DFT results

CuHgBe₂InTe₅ (P1, #1) | r2SCAN | formation energy per atom -0.35 eV/atom
Ca2YTh3Sb6 (C2/c) | r2SCAN | formation energy per atom -1.24 eV/atom
WNiB (C2/m, #12) | r2SCAN | formation energy per atom -0.39 eV/atom
Li₄RhH₄ (I4/m, #87) | r2SCAN | formation energy per atom -0.46 eV/atom
Mg2Zn5O7 (P21) | HSE06 | formation energy per atom -1.88 eV/atom
NaGe₂N₃ (Cmc2₁, #36) | r2SCAN | formation energy per atom -0.33 eV/atom
K₃CuGeSi₃ (Pmn2₁, #31) | r2SCAN | formation energy per atom -0.16 eV/atom
Cu₂CdSiS₄ (P1̄, #2) | r2SCAN+rVV10 | formation energy per atom -0.54 eV/atom